DFT (r2SCAN) gives the recoil ejection of As from the surface of bare In0.5Ga0.5As(110) surface (kick along the outward normal to the As atom, which has 2 As-In and 1 As-Ga bonds to the surface and is outermost, 1.46 nm² cell at 0 K) a mean length of its As-In bonds to the surface (before the kick) of 2.63 Å, a bond length d_As–Ga to the substrate before the impulse of 2.43 Å, a QTAIM charge of the kicked As atom prior to the kick of -0.64 e, a pre-recoil average Bader net charge of the gallium atoms bonded to it of 0.64 e and a pre-recoil average Bader net charge of the indium atoms bonded to it of 0.74 e.